{"compound": "As₃PSn₂Zn₂", "space_group": "C2", "method": "N12", "formation energy from the elements [eV/atom]": -0.16}
{"compound": "TiPo", "space_group": "P63/mmc", "method": "r2SCAN+SOC", "⟨vF⟩ [10⁵ m/s]": 1.320}